DFT results

Within DFT-PBEsol, the (111) surface of Cu2O (space group Pn-3m) (7.3 Å film) is found to have a mean distance to the nearest neighbour of 1.831 Å, a distance between the film's outermost nuclei of 6.152 Å and a shortest distance between two atoms of 1.814 Å.
the tungsten mononitride (10-10) surface (space group P63mc, #186) (5.0 Å slab) was studied in DFT-PBEsol, where its mean distance to the nearest neighbour equals 1.909 Å, its distance between the film's outermost nuclei equals 3.480 Å and its shortest distance between two atoms equals 1.909 Å.
the Mg2ZnO3 (001) surface (space group Immm, #71) (13.5 Å slab) was studied in DFT-PBEsol, where its mean distance to the nearest neighbour equals 2.060 Å, its distance between the film's outermost nuclei equals 11.96 Å and its shortest distance between two atoms equals 1.997 Å.
the CePtSi2 (001) surface (space group Cmcm, #63) (8.5 Å slab) was studied in DFT-PBE, where its mean distance to the nearest neighbour equals 2.569 Å, its distance between the film's outermost nuclei equals 6.601 Å and its shortest distance between two atoms equals 2.349 Å.
the yttrium dodecaboride (001) surface (space group Fm-3m, #225) (11.2 Å slab) was studied in DFT-PBE, where its mean distance to the nearest neighbour equals 1.766 Å, its distance between the film's outermost nuclei equals 9.755 Å and its shortest distance between two atoms equals 1.653 Å.
the B2 ruthenium aluminide (110) surface (16.8 Å slab) was studied in DFT-r2SCAN, where its mean distance to the nearest neighbour equals 2.575 Å, its distance between the film's outermost nuclei equals 14.76 Å and its shortest distance between two atoms equals 2.563 Å.
Within DFT-PBE, the HfMoN2 (11-20) surface (space group P-6m2, #187) (4.4 Å slab) is found to have a mean distance to the nearest neighbour of 2.113 Å, a distance between the film's outermost nuclei of 2.981 Å and a shortest distance between two atoms of 2.074 Å.
the AlBN2 (11-20) surface (space group P3m1, #156) (4.3 Å slab) was studied in DFT-PBE, where its mean distance to the nearest neighbour equals 1.578 Å, its distance between the film's outermost nuclei equals 3.074 Å and its shortest distance between two atoms equals 1.430 Å.
Within DFT-PBE, the (010) surface of Hf2TaNbC4 (space group C2/m) (8.1 Å film) is found to have a mean distance to the nearest neighbour of 2.176 Å, a distance between the film's outermost nuclei of 6.387 Å and a shortest distance between two atoms of 2.082 Å.
Within PBE+D3(BJ), a two-dimensional (2D) nanosheet of ZrTaS4 (space group P2/m, #10) (thickness of 2 layers) is found to have a mean distance to the nearest neighbour of 2.485 Å, a height between the outermost atoms of 8.818 Å and a mean spacing of the layers of 5.765 Å.
Within DFT-PBE, the zinc-blende cadmium oxide (110) surface (10.9 Å slab) is found to have a mean distance to the nearest neighbour of 2.169 Å, a distance between the film's outermost nuclei of 9.083 Å and a shortest distance between two atoms of 2.092 Å.
the NiAs-type lanthanum monoiodide (11-20) surface (9.9 Å slab) was studied in DFT-PBE, where its mean distance to the nearest neighbour equals 3.261 Å, its distance between the film's outermost nuclei equals 8.440 Å and its shortest distance between two atoms equals 3.157 Å.